Calculated properties

Compound; Case; Theory; Remark; ΔH_298 with respect to the isolated reactants [kJ/mol]
product complex of the gas-phase reaction MoOCl4 + Si(OH)3(Si(OH)3) → MoO(Si(OH)3)Cl3 + SiCl(OH)3; "singlet; second reactant: a molecular model of an oxygen vacancy, which is an Si-Si bond; surface modeled: silica"; ωB97M-V//ωB97X-D3(BJ); not checked against measurements; -180.7
complex between the products HfH3F and HF of the gas-phase HfH2F2 + H2 protolysis; S = 0; PW6B95-D3(BJ)//ωB97X-D3(BJ); not checked against measurements; 206.6
reactant complex (RC) for the ligand-exchange reaction BHBr2 + AlH3 → BH2Br + AlH2Br in the gas phase; S = 0; PBE0-D3(BJ)//ωB97X-D3(BJ); not checked against measurements; -107.9
an intermediate of the gas-phase ligand exchange Hf(N(CH3)2)3Cp + AlH3 → HfH(N(CH3)2)3 + AlH2Cp; singlet, with both the old and the new bonds; ωB97M-V//ωB97X-D3(BJ); not checked against measurements; -22.1